First-principles data

crystal; case; functional; remark; mean reaction energy (from zero up to this coverage) [eV]
hydroxylated monoclinic HfO₂ (1̄11) slab, 2.3 terminal OH and 2.3 bridging OH per nm², 0.8 OH per nm² replaced by F; reaction OH(surface) + 1/2 F2(g) → F(surface) + 1/2 O2(g) + 1/2 H2(g), 1.31 nm² cell; rev-vdW-DF2//r²SCAN+rVV10; not checked against measurements; -0.81
H-covered Si(111) at 7.8 H atoms/nm², starting from the clean (2×2) reconstruction with adatoms and rest atoms; reaction H(g) → H(surface), 1.53 nm² cell; r²SCAN+rVV10; "this method missed its lab check on metals; a rebuilt layer, which a real surface needn't reach"; -3.28
initially bare Al(111), after adsorbing 7.3 Cl per nm²; reaction HCl(g) → Cl(surface) + 1/2 H2(g), 0.83 nm² cell; RPBE//r²SCAN+rVV10; "r2SCAN+rVV10 missed its lab check; a rebuilt layer, which a real surface needn't reach"; -0.99
Cl-covered AlN(101̄0) at a coverage of 4.3 Cl atoms/nm², starting from the clean surface; reaction HCl(g) → Cl(surface) + 1/2 H2(g), 0.93 nm² cell; rev-vdW-DF2//r²SCAN+rVV10; "not checked against measurements; a rebuilt layer, which a real surface needn't reach"; -1.01
copper (110) surface, bare before adsorption, with 1.4 × 10¹⁴ N atoms/cm² adsorbed; reaction NH3(g) → N(surface) + 3/2 H2(g), 0.72 nm² cell; RPBE//r²SCAN+rVV10; r2SCAN+rVV10 missed its lab check; 2.12